Calculated properties

DFT-r2SCAN run on orthorhombic Zr2Al3 (Fdd2, orthorhombic) finished: crystallographic density Dx = 4.70 g/cm3, E_compound − E_competing phases = 8 meV atom⁻¹, cohesive energy per atom = 5.00 eV per atom, density of states at the Fermi level = 0.49 per eV per atom [measured: density 4.7 g/cm³ (X-ray density)]
DFT-r2SCAN run on orthorhombic Sr8Cu3In4N5 (Immm, orthorhombic) finished: crystallographic density Dx = 5.26 g/cm3, E_compound − E_competing phases = -8 meV atom⁻¹, cohesive energy per atom = 3.61 eV per atom, density of states at the Fermi level = 0.15 per eV per atom [measured: density 5.26 g/cm³ (orthorhombic, single crystal, calculated from X-ray cell)]
DFT-r2SCAN run on Mg2GaSbN4 (Pmn21) finished: crystallographic density Dx = 4.79 g/cm3, E_compound − E_competing phases = 0 meV atom⁻¹, cohesive energy per atom = 4.06 eV per atom
DFT-r2SCAN run on orthorhombic YZrCo6B4 (Pmmm, orthorhombic) finished: crystallographic density Dx = 7.62 g/cm3, E_compound − E_competing phases = 44 meV atom⁻¹, cohesive energy per atom = 5.69 eV per atom, density of states at the Fermi level = 0.22 per eV per atom
r2SCAN+rVV10 run on monoclinic ZrSnF6 (P2/c, monoclinic) finished: crystallographic density Dx = 5.01 g/cm3, E_compound − E_competing phases = -3 meV atom⁻¹, cohesive energy per atom = 5.32 eV per atom [measured: ZrSnF6 (phase not stated): density 4.21 g/cm³ (298 K)]
DFT-r2SCAN run on orthorhombic Si2(CN2)N2 (Aea2, orthorhombic) finished: crystallographic density Dx = 2.23 g/cm3, E_compound − E_competing phases = 85 meV atom⁻¹, cohesive energy per atom = 5.93 eV per atom
DFT-r2SCAN run on body-centered cubic V, spin-unpolarized finished: crystallographic density Dx = 6.38 g/cm3, cohesive energy per atom = 4.67 eV per atom, density of states at the Fermi level = 1.67 per eV per atom [measured: V (Im-3m): cohesive energy 120 kcal/mol, or 5.2 eV per atom (298 K); V (cubic, Im-3m): density 6110 kg/m³, or 6.11 g/cm³ (298 K)]
DFT-r2SCAN run on Fe2GaSi (Fm-3m) finished: crystallographic density Dx = 7.89 g/cm3, E_compound − E_competing phases = 172 meV atom⁻¹, cohesive energy per atom = 4.24 eV per atom, density of states at the Fermi level = 0.57 per eV per atom
r2SCAN+rVV10 run on tetragonal TlGaTe2 (I4/mcm, tetragonal) finished: crystallographic density Dx = 7.18 g/cm3, E_compound − E_competing phases = -75 meV atom⁻¹, cohesive energy per atom = 3.04 eV per atom
DFT-r2SCAN run on rhombohedral Ho3ScO6 (R-3, rhombohedral) finished: crystallographic density Dx = 7.63 g/cm3, E_compound − E_competing phases = -7 meV atom⁻¹
r2SCAN+rVV10 run on β-Bi2Ti4O11, spin-unpolarized finished: crystallographic density Dx = 6.36 g/cm3, cohesive energy per atom = 6.11 eV per atom [measured: Bi2Ti4O11 (C2/c): density 6.1 g/cm³ (single crystal, pycnometric)]
DFT-r2SCAN run on tetragonal CaCoN (P42/mmc, tetragonal) finished: crystallographic density Dx = 4.20 g/cm3, E_compound − E_competing phases = -15 meV atom⁻¹
DFT-r2SCAN run on CaLaCoNbO6 (Pc) finished: crystallographic density Dx = 5.75 g/cm3, E_compound − E_competing phases = 12 meV atom⁻¹, cohesive energy per atom = 6.36 eV per atom
r2SCAN+rVV10 run on trigonal Ba2MgH6 (P-3m1, trigonal) finished: crystallographic density Dx = 4.05 g/cm3, E_compound − E_competing phases = -28 meV atom⁻¹, cohesive energy per atom = 2.85 eV per atom
DFT-r2SCAN run on monoclinic Ga2O3 finished: crystallographic density Dx = 5.93 g/cm3, E_compound − E_competing phases = -335 meV atom⁻¹, cohesive energy per atom = 4.93 eV per atom [measured: density 5.94 g/cm³ (β), cohesive energy 4.9031 eV per atom (β, monoclinic, 0 K)]
DFT-PBEsol run on hexagonal Ca5Sb3 (P63/mcm, hexagonal) finished: crystallographic density Dx = 3.94 g/cm3, E_compound − E_competing phases = -33 meV atom⁻¹, density of states at the Fermi level = 0.20 per eV per atom